GaN, iron-nitrogen pair (Fe(Ga)–N(i)), charge 0, spin 2, about Cs symmetry, nucleus: Ga with 4 N at 1.92 to 1.93 Å, 3.34 Å from the atom with the most spin, mean of 2 alike
functional: r²SCAN on HSE06 geometries
nuclear quadrupole coupling constant (NQCC) of gallium-69: 17.5 MHz
local spin population from Voronoi analysis: 0.009 electrons

substitutional Ti on the Ni site in amorphous Ni50Ta50, site average
functional: RPBE on r²SCAN geometries
remark: not checked against measurements; a learned potential made the glass; only 2 sites gave a value
E_sub (vs. bulk Ti and bulk Ni): 0.52 eV